Calculated properties

When Ti2NbTaN4 [Cmmm] is calculated with AM05, the near-Fermi-level density of states (DOS, window half-width ≈ 0.2 eV) is 0.422 states/eV per atom.
When epsilon-TiH2 [I4/mmm] (+1.12% shear strain between [001] and [110]) is calculated with GGA-PBEsol, the near-Fermi-level density of states (DOS, window half-width ≈ 0.2 eV) is 0.377 states/eV per atom, the average band velocity magnitude at E$_{F}$ is 2.493 10⁵ m/s, the free-carrier plasma energy averaged over all directions is 3.119 eV, the direction-averaged resistivity scaling figure of merit (ρ$_{0λ}$) is 15.62 10⁻¹⁶ Ω m², the elastic strain energy is 0.037 meV per atom and the shear stress is 0.196 GPa.